gaseous MoO2I, 10 Pa in N2 diluent (100 Pa)
functional: unimolecular rate theory on ωB97M(2)//PBE0-D3(BJ)
remark: the same calculation in ωB97M-V missed its lab check on main-group rates
log10 of an upper bound on the total one-step unimolecular decomposition rate in s⁻¹ (100 °C): -31.6
log10 of an upper bound on the total one-step unimolecular decomposition rate in s⁻¹ (200 °C): -22.4
log10 of an upper bound on the total one-step unimolecular decomposition rate in s⁻¹ (300 °C): -16.5
log10 of an upper bound on the total one-step unimolecular decomposition rate in s⁻¹ (400 °C): -12.3

w-Al0.67Sc0.33N:(Be,O) with Be substituting 4.17% of cations and O substituting 4.17% of anions, zero pressure, one Al30Sc16Be2N46O2 SQS
functional: DFT (r2SCAN)
remark: the same calculation in r2SCAN+rVV10 missed its lab check
optical permittivity perpendicular to c: 4.88
optical permittivity along c: 5.12

monoclinic HfO2 (P21/c), La on Hf's site next to a vacancy of O, charge 0, spin 1/2, on the O site with 3 Hf at a mean 2.08 Å, about C1 symmetry, nucleus: La with 7 O at 2.23 to 3.13 Å, part of the defect, 3.74 Å from the atom with the most spin
functional: hybrid DFT (HSE06)
net spin on the atom (in its Voronoi cell): 0.202 electrons
net s spin on the atom (in its PAW sphere): 0.008 electrons
net p spin on the atom (in its PAW sphere): 0.019 electrons
net d spin on the atom (in its PAW sphere): 0.049 electrons
net f spin on the atom (in its PAW sphere): 0.010 electrons

amorphous mixed oxide of indium, gallium and zinc in the atomic proportions 1:3:2, O atom (bonded to 2 Ga and 1 Zn; 2.68 Å from the defect) at an O vacancy holding one H (charge +1; as H on metal; the missing O was bonded to 1 In and 2 Ga; nearest metals Ga at 1.9 Å, Ga at 1.9 Å, In at 2.7 Å, Zn at 3.4 Å and In at 3.5 Å)
functional: HSE06 on r2SCAN geometries
remark: such values missed their lab check; a learned potential made the glass
quadrupole coupling C_Q of ¹⁷O: 4.57 MHz

(-121) twin boundary of monoclinic ZrO2
functional: DFT (r2SCAN)
remark: a lower structure may exist
radius of the largest interstitial hole, to the nearest nucleus: 2.27 Å

Si(100)-(2×1) surface with all dimers doubly occupied by Br (one per dimer atom), one impact of a neutral 15 eV Ar atom, incident along the normal, aimed at a point 0.1 Å from the highest atom, which is Br, on a line that passes 0.10 Å from Br 2.1 Å above the top and 0.70 Å from Si at the top, slab at 0 K, depths below the host's highest atom, negative above it
functional: r2SCAN molecular dynamics
remark: one trajectory, not a mean
depth of the projectile (at 1.3 fs): -5.99 Å
depth of the projectile (at 8.9 fs): -5.34 Å
depth of the projectile (at 16.6 fs): -4.69 Å
depth of the projectile (at 24.8 fs): -4.05 Å
depth of the projectile (at 33 fs): -3.66 Å
depth of the projectile (at 48.1 fs): -3.93 Å

the gas-phase ion-pair formation e⁻ + YCl2(OiPr) → YCl2⁻ + OiPr⁺ (rearranged) + e⁻
functional: B2GP-PLYP-D3(BJ)//ωB97X-D3(BJ)
remark: not checked against measurements
thermochemical threshold energy at 0 K: 9.21 eV

hexagonal GaN, Mg_Ga-F_N, charge +1, atom: N with 3 Ga at 1.91 to 1.92 Å and 1 Mg at 1.99 Å, 2.0 Å from the defect
functional: DFT (r2SCAN)
Bader charge of N (ground state): -1.73 e
change in the Bader charge of N (from the perfect crystal): -0.12 e

amorphous mixed oxide of indium, gallium and zinc in the atomic proportions 4:2:3, O atom (bonded to 2 In and 2 Zn at 1.95 to 2.24 Å), pristine, quenched model 2
functional: DFT (r2SCAN)
remark: such values missed their lab check; a learned potential made the glass
quadrupole coupling C_Q of ¹⁷O: 1.46 MHz
field-gradient asymmetry η: 0.66

wet-etch step in which F⁻(aq) cleaves the Ge-Ge bond of Ge(SiH3)2(OH)-GeH3 (cluster model of SiGe), with 3 extra water molecules treated explicitly, 1 mol L⁻¹ etchant, direct pathway involving no adduct
functional: ωB97M-V/SMD//B3LYP-D4
remark: this method missed its lab check; no saddle was found, so a constrained structure stands in for it
Gibbs energy of the first transition state relative to the separated reactants (Ge-F forms and Ge-Ge breaks, 25 °C): 118.5 kJ/mol

hcp Ru(0001) / L12 Ni3Si(111) junction, stacking from bottom to top, 13:4 coincidence cell, strain ≤ 0.2%, close-packed rows rotated by 14° from one crystal to the next
functional: DFT-PBEsol
remark: the same calculation in r2SCAN missed its lab check; an idealized interface
work of adhesion (between the lower Ru and the upper Ni3Si): 4.28 J/m²

4H-SiC, F_i-B_C, 4H polytype, charge 0, Cs symmetry, local vibrational mode: the highest of 2, shared by the defect's B and F
functional: DFT (r2SCAN)
remark: may lie within the host's longitudinal optical band
harmonic wavenumber: 1002 cm-1
harmonic wavenumber (¹⁰B in place of ¹¹B at the defect's B): 1022 cm-1

glassy InGaZnO4, O atom (neighbours Zn at 1.88 Å (which has 4 O), Zn at 1.88 Å (3 O), In at 2.05 Å (5 O); 2.49 Å from the defect) at an O vacancy holding one H (charge +1; as H on metal; the missing O was bonded to 1 In, 1 Ga and 1 Zn; nearest metals Ga at 1.7 Å, Zn at 2.1 Å, In at 2.3 Å, Zn at 2.8 Å and Zn at 3.0 Å)
functional: LAK ΔSCF on r2SCAN geometries
remark: not checked against measurements; a learned potential made the glass; without the cell's charged background, about 0.2 eV higher per unit of positive charge
core-level O 1s binding-energy shift (relative to its element's mean in the defect-free film): -0.22 eV

gaseous TiCl4(PH3), name: tetrachloro(phosphine)titanium
functional: ωB97M-V//ωB97X-D3(BJ)
Ti 3d share of the extra electron's orbital in the relaxed anion: 75 %
Cl 3p share of the extra electron's orbital in the relaxed anion: 17 %
share of the extra electron's orbital in the relaxed anion that lies outside the free atoms' occupied shells: 8 %
root-mean-square radius of the extra electron's orbital in the relaxed anion: 1.3 Å

gas-phase dissociative ionization e⁻ + RhMe(CO) → RhMe⁺ + CO + 2 e⁻
functional: PBE0-D3(BJ)//ωB97X-D3(BJ)
remark: not checked against measurements
thermochemical threshold energy at 0 K: 10.03 eV

amorphous mixed oxide of indium, gallium and zinc in the atomic proportions 5:1:3, O atom (bonded to 2 In and 2 Zn; 2.47 Å from the defect) at interstitial H (charge +1; as a hydroxyl; nearest metals Zn at 2.3 Å, In at 2.6 Å, In at 2.7 Å, In at 2.7 Å and Zn at 3.0 Å)
functional: DFT (r2SCAN)
remark: such values missed their lab check; a learned potential made the glass
quadrupole coupling C_Q of ¹⁷O: 1.40 MHz
field-gradient asymmetry η: 0.65